Computed values

Sr2Ni3IrSn4 (P-4m2, no. 115) by r2SCAN → formation energy per atom -0.42 eV atom⁻¹
Y3Sc2In3 (Immm, no. 71) by r2SCAN → formation energy per atom -0.47 eV atom⁻¹
Sr2UNpO6 (P2_1/c, no. 14) by r2SCAN+U → formation energy per atom -3.49 eV atom⁻¹
Sc2ZrIr9 (P4/mmm, no. 123) by r2SCAN → formation energy per atom -0.70 eV atom⁻¹
CuCd3Cl8 (C2/m) by r2SCAN+rVV10 → formation energy per atom -1.24 eV atom⁻¹
C14H15O22S4Sc3 (P-1) by r2SCAN+rVV10 → formation energy per atom -1.17 eV atom⁻¹
Zr3TiN (C2/m, no. 12) by r2SCAN → formation energy per atom -0.78 eV atom⁻¹
Ta6NbW3 (P2_1/m, no. 11) by r2SCAN → formation energy per atom -0.06 eV atom⁻¹
PbPtCl6 (R-3m, no. 166) by r2SCAN+rVV10 → formation energy per atom -0.93 eV atom⁻¹
Ag4Se2F (Cmcm, no. 63) by r2SCAN → formation energy per atom -0.41 eV atom⁻¹
Na6NiI8 (Fm-3m, no. 225) by r2SCAN+U+rVV10 → formation energy per atom -1.20 eV atom⁻¹
Sr2RhPt3As4 (P-4m2) by r2SCAN → formation energy per atom -0.84 eV atom⁻¹
GdPdAuSi2 (I-4m2, no. 119) by r2SCAN → formation energy per atom -0.79 eV atom⁻¹
Ti6VIr5 (Immm) by r2SCAN → formation energy per atom -0.87 eV atom⁻¹
Ir4AgB3 (Pmmm, no. 47) by r2SCAN → formation energy per atom -0.20 eV atom⁻¹
Y3Rh4As4 (Immm, no. 71) by r2SCAN → formation energy per atom -1.15 eV atom⁻¹